Simulation summary

crystal	symmetry	theory	remark	result
HfTa5W6	Immm	r2SCAN meta-GGA	-	L* value 74; CIE 1976 a* coordinate 3; CIELAB b* (+ yellow, − blue) 1; chroma C* 3
monoclinic Y2At3	C2/m	r²SCAN+rVV10	-	average QTAIM charge of Y 1.04 e; average QTAIM charge of At -0.69 e
C36 ThMg2	P63/mmc	r2SCAN meta-GGA	-	total DOS at the Fermi energy calculated with SOC 0.87 per eV per atom
RbCe2Br7	Cmmm	r²SCAN+U	-	volume per atom 39.9 Å³ per atom
triclinic W3TeO12	P1	r2SCAN meta-GGA	-	electron occupation of the 5d subshell per tungsten atom 3.0; mean energy of the filled tungsten 5d states measured from the valence band edge -4.34 eV; electron occupation of the 5s subshell per tellurium atom 0.6; mean energy of the filled tellurium 5s states measured from the valence band edge -10.07 eV; electron occupation of the 5p subshell per tellurium atom 1.2; mean energy of the filled tellurium 5p states measured from the valence band edge -6.05 eV
Ca2Co12P7	P-6	r2SCAN meta-GGA	-	L* value 77; CIE 1976 a* coordinate 2; CIELAB b* (+ yellow, − blue) 2; chroma C* 3
monoclinic Pb2YSbO6	C2/c	r2SCAN meta-GGA	-	hole effective mass at 6° from [10−1] 1.3 m_0; hole eff. mass (b direction) 1.6 m_0; hole effective mass at 6° from [101] 1.7 m_0
RbNiScF6	Imma	r²SCAN+U	-	average QTAIM charge of Rb 0.94 e; average QTAIM charge of Ni 1.51 e; average QTAIM charge of Sc 2.25 e; average QTAIM charge of F -0.78 e
tetragonal Sr4PtAu	P4/mmm	r2SCAN meta-GGA	-	total DOS at the Fermi energy calculated with SOC 0.68 per eV per atom
trigonal ErH2Cl	P-3m1	r²SCAN+rVV10	4f levels left out	calculated lowest direct bandgap 2.28 eV
orthorhombic Mn2OF3	Cmcm	r²SCAN+U	-	mean Bader atomic volume of manganese 8.9 Å^3; mean Bader atomic volume of oxygen 14.1 Å^3; mean Bader atomic volume of fluorine 13.2 Å^3
monoclinic C20H12N6O2	P21/c	r²SCAN+rVV10 shifted to the HSE06 gap	-	index of refraction along b at a wavelength of 589 nm 1.82; principal index of refraction at λ = 589 nm with vibration direction 43° from c 2.01; real part of the refractive index at 589 nm with the electric field 30° off the a axis 2.37